Formula; Space group; System; lab value; Theory; Formation energy [eV/atom]
Gd2GaAsS2; P-3m1, no. 164; -; -; GGA-PBE; -1.42
Li4Pt5O12; C2/c, no. 15; -; -; r2SCAN meta-GGA; -1.13
CaPt2Al; R-3m, no. 166; -; -; GGA-PBE; -1.05
AgFe3O6; P6_3/mcm, no. 193; -; -; r²SCAN+U; -1.12
CaRhSi; P4/nmm, no. 129; treated as non-magnetic; -; r2SCAN meta-GGA; -0.89
P3O4F5; P1; -; -; r²SCAN+D4; -2.40
Hg2InGa3Te8; P-4; -; -; r²SCAN+rVV10; -0.36
gamma-LiBO2; -; -; LiBO2 (P21/c): formation enthalpy = -1019.2 kJ/mol (298.15 K); r²SCAN+rVV10; -2.60
TlFeCl4; Ama2; -; -; GGA-PBE; -0.96
R8 Si; R-3, no. 148; -; -; GGA-PBE; 0.16
RuReO4; P2/c, no. 13; -; -; r2SCAN meta-GGA; -1.41
CaSc2ThO6; R3, no. 146; -; -; HSE06 hybrid DFT; -3.60
Ti2(CN2)N2; P-3m1; -; -; r2SCAN meta-GGA; -1.02
GdRhAl; Pnma; -; -; GGA-PBE; -0.88
ZrBr; R-3m, no. 166; -; -; rev-vdW-DF2; -1.04
AgAuCl2; C2/m, no. 12; -; -; r²SCAN+rVV10; -0.45